Q: What does r2SCAN meta-GGA give for BaHfSb2O8 in C2/m (remark: doubtful)?
A: The hole effective mass (harmonic mean over directions) is 3.547 mₑ.

Q: What does mBEEF give for HgPb3Se3Te in R3m?
A: The hole effective mass (harmonic mean over directions) is 0.930 mₑ.

Task: estimate the HSEsol result for NaCaCdBi in F-43m (remark: doubtful: the gap is so narrow that the bands may be inverted).
Answer: hole effective mass (harmonic mean over directions) 0.088 mₑ

Task: estimate the MGGAC result for ScWN3 in P21/m (remark: doubtful).
Answer: hole effective mass (harmonic mean over directions) 2.056 mₑ

Task: estimate the r2SCAN meta-GGA result for CdZrSeO6 in P312 (remark: doubtful).
Answer: hole effective mass (harmonic mean over directions) 2.877 mₑ

Task: estimate the vdW-DF3-opt1 result for CaGaAlS4 in P4/nbm.
Answer: hole effective mass (harmonic mean over directions) 0.764 mₑ

Task: estimate the r2SCAN meta-GGA result for CsBeAs in P-6m2 (remark: doubtful).
Answer: hole effective mass (harmonic mean over directions) 0.374 mₑ

Q: What does GGA-PBEsol give for AgAl3Sb2Te2 in P-4m2?
A: The hole effective mass (harmonic mean over directions) is 0.205 mₑ, the arithmetic mean of the Voigt and Reuss shear moduli is 21.49 GPa, the Hill Young's modulus E_H is 56.61 GPa, the stiffness matrix element C11 is 86.46 GPa and the stiffness matrix element C12 is 26.50 GPa.

Task: estimate the r2SCAN meta-GGA result for YBiCu2O4 in P-6m2 (superlattice with 2/2 periodicity).
Answer: hole effective mass (harmonic mean over directions) 2.602 mₑ and median of the optical transition energies 5.541 eV

Q: What does DFT-LDA give for NaCaBi in F-43m?
A: The hole effective mass (harmonic mean over directions) is 1.678 mₑ, the arithmetic mean of the Voigt and Reuss shear moduli is 15.40 GPa, the Hill Young's modulus E_H is 39.41 GPa, the stiffness matrix element C11 is 50.99 GPa and the stiffness matrix element C12 is 19.19 GPa.

Q: What does GGA-PBEsol give for Y4Se3O4 in Amm2?
A: The hole effective mass (harmonic mean over directions) is 0.188 mₑ.

Q: What does optB88-vdW+U give for Co4Sb3AsS4 in P1 (remark: doubtful)?
A: The hole effective mass (harmonic mean over directions) is 0.358 mₑ.

Q: What does GGA-PBEsol give for CsYIn2Br3Cl3 in P1 (remark: doubtful)?
A: The hole effective mass (harmonic mean over directions) is 1.249 mₑ.

Task: estimate the r2SCAN meta-GGA result for scandium sesquitelluride (Sc2Te3) in P21/m.
Answer: hole effective mass (harmonic mean over directions) 0.244 mₑ

Task: estimate the HSE06 hybrid DFT result for Cs4AuLiAs2 in C2/m (remark: doubtful).
Answer: hole effective mass (harmonic mean over directions) 1.365 mₑ

Task: estimate the r2SCAN meta-GGA result for SrMgAsO4F in C2/c (remark: doubtful).
Answer: hole effective mass (harmonic mean over directions) 4.311 mₑ

Task: estimate the r2SCAN meta-GGA result for ordered Cs0.5K0.5BiO2 in C2.
Answer: hole effective mass (harmonic mean over directions) 1.941 mₑ

Q: What does GGA-PBEsol give for Ca3BAsO3 in P63/mmc?
A: The hole effective mass (harmonic mean over directions) is 0.710 mₑ, the arithmetic mean of the Voigt and Reuss shear moduli is 45.94 GPa, the Hill Young's modulus E_H is 112.5 GPa, the stiffness matrix element C11 is 161.1 GPa and the stiffness matrix element C12 is 43.11 GPa.

Q: What does HSE06 hybrid DFT give for ordered Al1.5Ga0.5SbBi in Fmm2?
A: The hole effective mass (harmonic mean over directions) is 0.099 mₑ, the frequency of the highest optical mode at Γ in the computed cell is 322.6 cm-1 and the enthalpy of mixing ΔH_mix from the P-4m2 end members Ga2SbBi and Al2SbBi is 2.807 meV atom⁻¹.

Q: What does TASK give for Na3LiSe2 in P-4m2 (remark: doubtful)?
A: The hole effective mass (harmonic mean over directions) is 1.169 mₑ.

Q: What does r2SCAN meta-GGA give for Cs2RbIr3S6 in Cm (remark: doubtful)?
A: The hole effective mass (harmonic mean over directions) is 0.949 mₑ.

Q: What does GGA-PBEsol give for ordered Cd0.5Zn0.5Se0.75Te0.25 in Cm?
A: The hole effective mass (harmonic mean over directions) is 0.162 mₑ.

Task: estimate the SCAN+rVV10 result for Ba2ScAlO5 in Imma (remark: doubtful).
Answer: hole effective mass (harmonic mean over directions) 0.914 mₑ

Q: What does r2SCAN meta-GGA give for KTl2TaSe4 in I-42m?
A: The hole effective mass (harmonic mean over directions) is 0.596 mₑ.

Task: estimate the PBEsol+D3(BJ) result for H5NBr2 in Imm2.
Answer: hole effective mass (harmonic mean over directions) 1.504 mₑ, arithmetic mean of the Voigt and Reuss shear moduli 5.57 GPa, Hill Young's modulus E_H 15.12 GPa and isotropic Poisson ratio (VRH) 0.358

Task: estimate the r2SCAN meta-GGA result for SnPb3Te4 in Pm-3m (remark: doubtful: the gap is so narrow that the bands may be inverted).
Answer: hole effective mass (harmonic mean over directions) 0.038 mₑ

Q: What does r2SCAN meta-GGA give for BeHg4S5 in I-4?
A: The hole effective mass (harmonic mean over directions) is 0.227 mₑ.

Q: What does DFT-LDA give for CaMg3Bi2N6 in P1 (remark: doubtful)?
A: The hole effective mass (harmonic mean over directions) is 2.630 mₑ.

Task: estimate the MS-B86bl result for BaSrHgSb2 in Cmc21 (remark: doubtful: the gap is so narrow that the bands may be inverted).
Answer: hole effective mass (harmonic mean over directions) 0.155 mₑ

Q: What does TASK give for ordered KAuSe0.5S1.5 in Amm2?
A: The hole effective mass (harmonic mean over directions) is 1.973 mₑ.

Q: What does rVV10 give for Tl3GaO4Cl4 in Fmm2?
A: The hole effective mass (harmonic mean over directions) is 1.723 mₑ, the arithmetic mean of the Voigt and Reuss shear moduli is 16.68 GPa, the Hill Young's modulus E_H is 42.68 GPa, the frequency of the highest optical mode at Γ in the computed cell is 577.7 cm-1, the enthalpy of mixing ΔH_mix from the Pmmn end members TlOCl and GaOCl is 22.87 meV atom⁻¹ and the isotropic Poisson ratio (VRH) is 0.280.

Task: estimate the vdW-DF2 result for ordered Mg0.25Cd0.25Zn0.5O in Cmmm (remark: doubtful).
Answer: hole effective mass (harmonic mean over directions) 0.948 mₑ